orthorhombic FeNi (Fmmm), neutral nickel vacancy (next to 6 Fe and 6 Ni), 32-site supercell, μ_Ni at the Ni-rich limit by PET-OMat-S (machine-learned potential) => formation energy 1.76 eV
rhombohedral N2TiZr (R-3m), neutral zirconium vacancy, 32-atom cell, chemical potentials of the pure elements by DFT (r2SCAN) (remark: doubtful: it includes the strain energy of another functional's geometry) => formation energy 2.33 eV
trigonal Cd3MgTe4 (P3m1), neutral tellurium vacancy (site 2 of 4), 32-atom cell, chemical potentials of the pure elements by DFT (PBE) => formation energy 2.43 eV
NiAs-type PtSn, neutral platinum vacancy, 32-site supercell, μ_Sn at the Sn-rich limit by PET-OMAD-S (machine-learned potential) => formation energy 0.24 eV
trigonal CN2Zr3 (P-3m1), neutral nitrogen antisite on the carbon site, 24-atom cell, chemical potentials of the pure elements by DFT (PBE) => formation energy -1.59 eV
ScNbB2 (Pmn21), neutral Sc vacancy, 32-atom cell, from the pure elements by DFT (r2SCAN) => formation energy 3.96 eV
InAl2Sb3 (P1), neutral In vacancy (site 1 of 2), 24-atom cell, from the pure elements by DFT (r2SCAN) (remark: doubtful) => formation energy 2.85 eV
tetragonal C2Ca (I4/mmm), neutral calcium vacancy, 48-site supercell, μ_Ca at the Ca-rich limit by DFT (PBEsol) => formation energy 8.21 eV